Computed values

Formula & Space group & Case & Functional & Result & observed \\
\hline
W4STe7 & Pm & - & rev-vdW-DF2 & ρ 9.336 g/cm³; mean NN distance 2.656 angstrom; a-axis length 6.033 angstrom; lattice parameter b 3.487 angstrom; c-axis length 14.04 angstrom; cell angle beta (conventional cell) 90.09 ° & - \\
ordered Hf$_{0.5}$Zr$_{0.5}$Mo$_{2}$N$_{3}$ & R3 & - & PET-OMat-S (machine-learned potential) & G$_{Hill}$ 152.2 GPa; modulus of elasticity (Hill average) 388.9 GPa; elastic stiffness constant C$_{11}$ 407.5 GPa; elastic stiffness constant C$_{12}$ 185.8 GPa; elastic stiffness constant C$_{13}$ 216.3 GPa; elastic stiffness constant C$_{33}$ 630.5 GPa & - \\
InGaAlP3 & Imm2 & +1% biaxial strain in the (001) plane & PBEsol & a-axis length 3.986 angstrom; lattice parameter b 3.993 angstrom; c-axis length 16.65 angstrom; ρ 3.816 g/cm³; mean NN distance 2.406 angstrom; shortest Ga–neighbor distance in the first coordination shell 2.382 angstrom & - \\
GaS & - & free-standing 2D crystal & r²SCAN+rVV10 & conduction-band effective mass 0.57 m0 & - \\
AlBaHSi & P3m1 & (0001) plane strained biaxially by -2.4% & SCAN & volume per atom 20.6 Å^3/atom & - \\
InGa2Al2Sb5 & Cm & +1.6% biaxial strain in the (010) plane & PBE & longest center-to-vertex distance in the Ga coordination polyhedron 2.744 angstrom; strain component in the direction normal to (010) -0.840 % & - \\
Co4Ni4Ge3Si5 & Pm & - & r2SCAN & N(E) within ~0.4 eV of E$_{F}$ 0.344 states/eV per atom & - \\
MgO & Fm-3m & +2.4% biaxial strain in the (001) plane & PBE & ρ 3.383 g/cm³; mean NN distance 2.092 angstrom; shortest O–neighbor distance in the first coordination shell 2.092 angstrom; longest center-to-vertex distance in the O coordination polyhedron 2.174 angstrom; strain component in the direction normal to (001) -1.486 % & unstrained MgO (periclase, Fm-3m): density = 3.58 g/cm³ (298 K) \\